First-principles data

Sn at the Ru(0001)/TiN(111) coincidence interface with N-terminated TiN, most stable site, one solute atom per 1.01 nm², matched at 16:13 surface cells, rotated by 13.9°, TiN strained by 0.3% and 0.3% | r2SCAN (remark: an idealized interface, with no sites tried inside the TiN) | d_min(Sn-Ru) at the Sn solute 2.73 Å | d_min(Sn-N) at the Sn solute 3.57 Å | net Bader charge of the Sn solute 0.59 e | V_Voronoi of the Sn solute 14.9 Å^3